Computed values

We ran r²SCAN on the USiS (100) surface (P4/nmm) (7.4 Å slab) (remark: doubtful: it includes the strain energy of another functional's geometry) and found that its surface energy is 1.22 J/m2.

When a neutral Ta vacancy (site 1 of 2) in HfTa2V3C6 (P4mm) (48-atom supercell) is calculated with r²SCAN, the density of states within about 0.4 eV of the Fermi level is 0.382 states/eV per atom.

We ran DFT-LDA on the (110) surface of Sc5As4Se (I4/m) (18.1 Å film) (remark: doubtful: it includes the strain energy of another functional's geometry) and found that its surface energy is 1.37 J/m2.

When Ti4PdS8 (I-4m2) is calculated with HSE (remark: doubtful: it includes the strain energy of another functional's geometry), the energy of formation is -1.30 eV/atom.

When Sb substituting for Se (site 3 of 4) in Ti2WMoSe8 (Imm2) (1 in 16) is calculated with HSE06+D3(BJ) (remark: doubtful: it includes the strain energy of another functional's geometry), the substitution energy is 2.25 eV.

We ran HSE on the Zr2S (11-20) surface (P-3m1) (3.5 Å slab) (remark: doubtful: it includes the strain energy of another functional's geometry) and found that its surface energy is 1.73 J/m2.

We ran PBEsol+SOC on LaCmCl6 (P-6) and found that its net moment is 0.83 μB/atom.

We ran r2SCAN+SOC on PtCu6Zn (P-6m2) and found that its density of states within about 0.4 eV of the Fermi level is 0.336 states/eV per atom.

When HfZrS2Te2 (C2/m) is calculated with DFT-LDA, the density of states within about 0.2 eV of the Fermi level is 0.154 states/eV per atom.

We ran HISS on a 2D slab of PtSn2Nb2S10 (Cm) (2L) and found that its ionization energy is 6.16 eV.

When a neutral Fe antisite on the Ni site (site 1 of 2) in FePdNi6 (P-6m2) (pure-element reservoirs, 24-atom supercell) is calculated with BEEF-vdW (remark: doubtful: it includes the strain energy of another functional's geometry), the defect formation energy is -0.14 eV.

We ran r2SCAN+SOC on N substituting for C (next to 6 Ti) in Ti2W2AlC3 (P-6m2) (16.7% N) and found that its density of states within about 0.4 eV of the Fermi level is 0.501 states/eV per atom.